the gas-phase oxidative addition of GeH₄ to Pt(CH₃)₂(CO)₂ to form PtH(GeH₃)(CH₃)₂(CO)₂ was studied in transition-state theory with Eckart tunneling on r2SCAN-D4//ωB97X-D3(BJ) (remark: the same calculation in ωB97M-V missed its lab check on rates; may be far slower at low pressure), where its log10 of the rate constant in cm³ molecule⁻¹ s⁻¹ (100 °C, high-pressure limit) equals -25.3, its log10 of the rate constant in cm³ molecule⁻¹ s⁻¹ (200 °C, high-pressure limit) equals -22.8, its log10 of the rate constant in cm³ molecule⁻¹ s⁻¹ (300 °C, high-pressure limit) equals -21.2 and its log10 of the rate constant in cm³ molecule⁻¹ s⁻¹ (400 °C, high-pressure limit) equals -20.0.

the gas-phase proton-transfer reaction MoI₄ + HCOOH → Mo(HCOO)I₃ + HI was studied in transition-state theory with Eckart tunneling on PW6B95-D3(BJ)//ωB97X-D3(BJ) (remark: the same calculation in ωB97M-V missed its lab check on rates), where its log10 of the rate constant in cm³ molecule⁻¹ s⁻¹ (100 °C, high-pressure limit) equals -19.9, its log10 of the rate constant in cm³ molecule⁻¹ s⁻¹ (200 °C, high-pressure limit) equals -18.6, its log10 of the rate constant in cm³ molecule⁻¹ s⁻¹ (300 °C, high-pressure limit) equals -17.7 and its log10 of the rate constant in cm³ molecule⁻¹ s⁻¹ (400 °C, high-pressure limit) equals -17.0.

the gas-phase proton-transfer reaction MoO(OH)₃Cl + H₂O → MoO(OH)₄ + HCl was studied in transition-state theory with Eckart tunneling on PW6B95-D3(BJ)//ωB97X-D3(BJ) (remark: the same calculation in ωB97M-V missed its lab check on rates), where its log10 of the rate constant in cm³ molecule⁻¹ s⁻¹ (100 °C, high-pressure limit) equals -15.8, its log10 of the rate constant in cm³ molecule⁻¹ s⁻¹ (200 °C, high-pressure limit) equals -15.4, its log10 of the rate constant in cm³ molecule⁻¹ s⁻¹ (300 °C, high-pressure limit) equals -15.1 and its log10 of the rate constant in cm³ molecule⁻¹ s⁻¹ (400 °C, high-pressure limit) equals -14.8.

Within transition-state theory with Eckart tunneling on r2SCAN-D4//ωB97X-D3(BJ), the gas-phase oxidative addition Ir(hfac)(CO)₂ + CH₄ → IrH(hfac)(CH₃)(CO)₂ (hfac: hexafluoroacetylacetonate) (remark: the same calculation in ωB97M-V missed its lab check on rates; may be far slower at low pressure) is found to have a log10 of the rate constant in cm³ molecule⁻¹ s⁻¹ (100 °C, high-pressure limit) of -32.4, a log10 of the rate constant in cm³ molecule⁻¹ s⁻¹ (200 °C, high-pressure limit) of -28.1, a log10 of the rate constant in cm³ molecule⁻¹ s⁻¹ (300 °C, high-pressure limit) of -25.3 and a log10 of the rate constant in cm³ molecule⁻¹ s⁻¹ (400 °C, high-pressure limit) of -23.3.